compound, space group, method, result
IrPdAgF6, "P42nm, no. 102", r2SCAN shifted to the HSE06 gap, calculated onset above band gap 0.04 eV; onset of direct absorption at 10 per μm 1.66 eV; direct absorption at 589 nm 35 per μm; efficiency of an ideal solar cell 0.5 μm thick by direct absorption 29.3 %
PaAlBa2S6, "Fm-3m, no. 225", r2SCAN+rVV10, electron density of states mass 22 m_e; effective density of conduction states at 300 K 2.6e+21 per cm³; distance to the next conduction band 0.07 eV; hole mass 0.75 m_e; hole density of states mass 2.5 m_e; effective density of valence states at 300 K 9.7e+19 per cm³
Zn(IO3)2, P21, r2SCAN meta-GGA, mean Bader charge (Zn) 1.46 e; mean Bader charge (I) 2.72 e; mean Bader charge (O) -1.15 e
CuFeMn2N, "P4/mmm, no. 123", r2SCAN meta-GGA, wavelength (dip in reflectance) 450 nm; reflectance (dip in reflectance) 40 %
SnSr2S4, "Ama2, no. 40", HSE06 hybrid DFT, calculated band gap 3.61 eV
NpHS, P-6m2, r2SCAN meta-GGA, "electrons per atom (filled shells, Np 6d) 2.0; electrons per atom (filled shells, Np 5f) 4.2; band centre from the valence band top (filled shells, Np 5f) -0.51 eV; electrons per atom (filled shells, H 1s) 1.0; band centre from the valence band top (filled shells, H 1s) -3.92 eV; electrons per atom (filled shells, S 3p) 4.5"
YSc4S4, C2/m, r2SCAN meta-GGA, plasma frequency 2.98 eV; rms Fermi velocity 3.52 ×10⁵ m/s; resistivity times mean free path 21.3 ×10⁻¹⁶ Ω m²; lowest plasma frequency 2.57 eV; highest plasma frequency 3.45 eV; resistivity times mean free path along best axis 18.1 ×10⁻¹⁶ Ω m²
VRu2Ir, P1, r2SCAN meta-GGA, permittivity at 633 nm (ε1) 7.4; permittivity at 633 nm (ε2) 48